Simulation summary

BiLa4Te3 (001) in I4/mmm, no. 139
functional: r²SCAN+rVV10
surface energy: 0.6 J/m2

CS2O3F2 in P3121, (20-21) surface
functional: r²SCAN+D4
surface energy: 0.1 J/m2